Computed values

- germanium (Ge) in #227, ordered alloy formed by replacing 1 out of every 16 Ge atoms with In, neutral Ge15In cell of symmetry F-43m: r2SCAN (remark: good to about 1 Å³) volume change per In atom (from the pure host) 11.9 Å³